Simulation summary

When Mo1 Te4 Ti1 (P6̄m2) is calculated with DFT-LDA, the electronic DOS in a window of about ±0.2 eV centered on the Fermi energy is 0.352 states/eV per atom.